Simulation summary

## ordered Ge₀.₂₅Si₀.₇₅O₂ [#5], neutral Ge on the Si site (site 2 of 2), 24-atom host supercell, chemical potentials taken from the elemental phases
GGA-PBEsol results
remark: doubtful: it includes the strain energy of another functional's geometry
defect formation energy: 3.65 eV

## YScN₂ [#123], (110) surface plane, 7.0 Å slab
GGA-PBEsol results
electron affinity: 3.13 eV

## In₃GaScAlN₆ [#8]
r²SCAN results
average bond length from Al to its 4 closest atoms: 1.940 Å
average bond length from Sc to its 4 closest atoms: 2.082 Å

## TiVSi₄ [#11], Mo atom occupying a vanadium lattice site, site fraction 1/4
GGA-PBEsol results
electronic density of states near the Fermi level (within about 0.4 eV): 0.498 states/eV per atom

## BeZnO₂ [#156], (112̄0) surface plane, 5.9 Å slab
optB86b-vdW results
electron affinity: 3.81 eV

## NiCuAl [#156], neutral Al on the Ni site, 27-atom host supercell, chemical potentials taken from the elemental phases
r²SCAN results
remark: doubtful: it includes the strain energy of another functional's geometry
defect formation energy: -0.70 eV

## SnGeBiSb₃Te₈ [#6]
MACE-MPA-0 (machine-learned potential) results
GH: 10.03 GPa
E_Hill: 27.59 GPa
ω_max(Γ) of the simulation cell: 141.8 cm^-1
E_mix (ref. Ge₂BiSb₃Te₈ and Sn₂BiSb₃Te₈, both Pm): -0.341 meV atom⁻¹
VRH Poisson's ratio: 0.376
vL (polycrystal): 2.746 km/s

## Al₃N₂As [#44], neutral As on the N site, simulation box of 30 atoms
GGA-PBE results
electronic density of states near the Fermi level (within about 0.4 eV): 0.132 states/eV per atom

## ordered InP₀.₇₅Sb₀.₂₅ [#121]
GFN1-xTB (tight binding) results
bulk modulus B0: 63 GPa

## Sc₂InAl₃N₆ [#157], Ge atom occupying a N lattice site (next to 3 Al and 1 In), site fraction 1/18
GGA-PBEsol results
net spin magnetic moment per cell: 0.999 μ_B
largest atomic spin magnetic moment: 0.269 μ_B

## tetragonal zircon bismuth vanadate [#141], (110) surface plane, 10.5 Å slab
GGA-PBE results
electron affinity: 5.13 eV

## CoNi₂Si₆ [#71], (100) surface plane, 5.6 Å slab
r²SCAN results
vacuum work function: 5.01 eV